Computed values

At the r²SCAN+rVV10 level, wurtzite-type AlN with calcium substituted on 25% and germanium on 25% of the cation sites (stress-free, one quasi-random Al24Ca12Ge12N48 cell, single domain) shows a clamped-ion piezoelectric stress constant e33 of -0.52 C/m², an e33, ionic part of 1.88 C/m² and a clamped-ion elastic modulus C33 of 375 GPa.
According to DD-PBE0 on HSE06 geometries, the N(Al) defect in wurtzite AlN (space group #186) (charge -2, spin 1, about Cs symmetry, nucleus: Al with 4 N at 1.88 to 1.90 Å, 5.41 Å from the atom with the most spin, mean of 2 alike) (remark: rough, as it's sensitive to the k-mesh; the isotropic part lacks core polarization) has a ²⁷Al isotropic hyperfine coupling constant of 3.33 MHz and an axial part b of the aluminum-27 hyperfine interaction (A∥ = A_iso + 2b) of 0.21 MHz.
According to LAK on r²SCAN geometries, an In atom (bonded to 6 O; 2.58 Å from the defect) at an O vacancy holding two H (charge +2; as one H on metal and a hydroxyl; the missing O was bonded to 2 In and 1 Zn; nearest metals Zn at 1.9 Å, In at 2.0 Å, In at 2.3 Å, In at 3.2 Å and In at 3.4 Å) in In-Zn-O in the amorphous phase (In:Zn at. ratio 1:1) (remark: such values missed their lab check, which had only other elements; a learned potential made the glass) has a C_Q(¹¹⁵In) of -128 MHz.
According to transition-state theory on PBEsol with r²SCAN+rVV10's prefactor, an isolated Cu adatom at a close-packed step edge of Al(100) (remark: the same calculation in r2SCAN+rVV10 missed its lab check on barriers; the prefactor is assumed, and may be tenfold off) has a frequency per pathway of exchange descent at the step edge at 25 °C of 1200 s⁻¹, a frequency per pathway of exchange descent at the step edge at 100 °C of 100000 s⁻¹, a frequency per pathway of exchange descent at the step edge at 250 °C of 1.6e+07 s⁻¹ and a frequency per pathway of exchange descent at the step edge at 400 °C of 2.6e+08 s⁻¹.
At the scalar-relativistic r²SCAN level, an isolated pair of neutral Ar and V atoms (lowest electronic state found, spin-unrestricted) shows a number of unpaired electrons (n_α − n_β) at r = 0.5 Å of 1, a number of unpaired electrons (n_α − n_β) at r = 0.6 Å of 1, a number of unpaired electrons (n_α − n_β) at r = 0.7 Å of 1, a number of unpaired electrons (n_α − n_β) at r = 0.8 Å of 3, a number of unpaired electrons (n_α − n_β) at r = 0.9 Å of 3 and a number of unpaired electrons (n_α − n_β) at r = 1 Å of 5.
At the harmonic transition-state theory on RPBE//rev-vdW-DF2 level, the reaction AlF3* → AlF2* + F* on Mo(321) shows a log10 of the forward rate constant in s⁻¹ at 200 °C of 10.4, a log10 of the forward rate constant in s⁻¹ at 300 °C of 10.9, a log10 of the forward rate constant in s⁻¹ at 400 °C of 11.2, a log₁₀(k_−1/s⁻¹), reverse step, per site with θ = 1 for each reacting adsorbate, T = 300 °C of 8.3 and a log10 of the probability of reaction per surface impingement from the gas at 300 °C of 0.0.
At the r²SCAN-D4//rev-vdW-DF2 level, solid Ru(C5Me5)(C6H9O) (C6H9O has SMILES C=C(C)C=C(C)[O-]) (molecular crystal, space group P212121, 4 formula units per primitive cell) (remark: the same calculation in rev-vdW-DF2 missed its lab check on differences between like compounds) shows an electronic energy change on sublimation (no vibrational terms) of 103.4 kJ/mol, an estimated sublimation enthalpy ΔH_sub at 298 K (static ΔE_sub − 2RT) of 98.4 kJ/mol and a D4 contribution to ΔE_sub (static) of 64.9 kJ/mol.
At the DD-r²SCAN level, interstitial H next to interstitial O in beta-Si3N4 (space group P63/m) (net spin 1 μB at charge -2 and 0 μB at charge -3, in a metastable form at charge -2) (remark: one charge is never the lowest (negative U); the pair isn't bound at some charges) shows a transition level ε(2-/3-) measured from the VBM of 3.24 eV and a transition level ε(2-/3-) measured down from the CBM of 3.71 eV.
At the transition-state theory on ωB97M-V//r²SCAN+rVV10 level, the reaction SnCl4 → SnCl3* + Cl* on amorphous SiO2 after drying, with exposed, strained Si and a free OH coverage of 1.4 per nm² (1.45 nm² cell, gas at 10 Pa) (remark: r2SCAN+rVV10 missed its lab check on sticking probabilities; an unconfirmed saddle; one patch of a glass that a learned potential made; the product can fall back, so it assumes a further step that takes 1 s; the slab has a lower form; with estimated vibrations) shows a common logarithm of the net per-site reaction rate in s⁻¹ at 150 °C, competition from other reactions ignored of 1.5, a common logarithm of the net per-site reaction rate in s⁻¹ at 250 °C, competition from other reactions ignored of -1.1, a common logarithm of the net per-site reaction rate in s⁻¹ at 350 °C, competition from other reactions ignored of -3.0 and a common logarithm of the net per-site reaction rate in s⁻¹ at 450 °C, competition from other reactions ignored of -4.3.
At the GGA-PBEsol level, the band of the Si-H stretch of SiH3 bonded to C (the higher in wavenumber of 2 such; one mode per cell) at the reacting site after the step SiH4(g) → SiH3* + H* (at two bonded surface atoms (bare Si and bare C)) on otherwise hydrogen-covered (11-20) face of 4H-SiC (1.1 nm² cell) (remark: not checked against measurements; the product may have lower forms; rough, from few k-points) shows an in-plane infrared intensity I_x + I_y per cell of 130 km/mol.
According to PBE0-D3(BJ)//ωB97X-D3(BJ), the gas-phase ion-pair formation e⁻ + (SiMe2OMe)2O → CH3OSi(CH3)OSi(CH3)2OCH3⁺ (rearranged) + CH3⁻ + e⁻ (parent molecule: 1,3-dimethoxytetramethyldisiloxane) (remark: not checked against measurements) has a thermochemical threshold E_th(0 K) of 8.78 eV.
At the GGA-PBEsol level, the band of the bend of OH bonded to Si (mixed with the rock of CH3 bonded to N; one mode per cell) at the reacting site after the step O-H* + Hf(NEtMe)4 → O-Hf(NEtMe)3* + HNEtMe on Si(100)-(2×1) with coadsorbed OH and H (one pair per dimer, all OH along one edge of the dimer row) (1.2 nm² cell) (remark: the product may have lower forms) shows a vibrational frequency in the harmonic approximation of 1069 cm⁻¹.
At the ωB97M-V//PBE0-D3(BJ) level, the gas-phase reaction NbCl5(SMe2) → NbCl5 + Me2S (remark: not checked against measurements) shows a bond dissociation energy at 298 K (as an enthalpy) of 83.5 kJ/mol, a Gibbs free energy of reaction at 298 K and 1 bar of 35 kJ/mol, a Gibbs free energy of reaction at 500 K and 1 bar of 2 kJ/mol and a Gibbs free energy of reaction at 700 K and 1 bar of -30 kJ/mol.
At the RPBE on rescaled r²SCAN geometries level, the F-H pair (F on Cu's site and interstitial H) in Cu (space group Fm-3m) (108-site supercell, 2.40 Å apart, sharing no host neighbours, H beside 5 Cu) (remark: not checked against measurements) shows a binding energy (positive for attraction) of 0.236 eV.
According to B2GP-PLYP-D3(BJ)//ωB97X-D3(BJ), the gas-phase ion-pair formation e⁻ + BMeBr2 → BBr2⁺ + CH3⁻ + e⁻ (remark: not checked against measurements) has a thermochemical threshold E_th(0 K) of 11.50 eV.
At the r²SCAN level, a Zn atom (bonded to 5 O; 3.93 Å from the defect) at an O vacancy holding two H (charge +2; as one H on metal and a hydroxyl; the missing O was bonded to 1 In and 2 Ga; nearest metals Ga at 1.9 Å, Ga at 2.1 Å, In at 2.3 Å, Zn at 2.9 Å and Zn at 3.1 Å) in amorphous InGaZnO4 (remark: not checked against measurements; a learned potential made the glass; includes a lasting rearrangement of the glass; without the cell's charged background, about 0.2 eV higher per unit of positive charge; with the core hole its sign may differ) shows a Zn 1s binding energy shift without final-state effects, relative to the Zn average in the defect-free film of -0.18 eV and an initial-state contribution to the Zn 1s binding energy shift, referenced to the same atom with no defect present of -0.18 eV.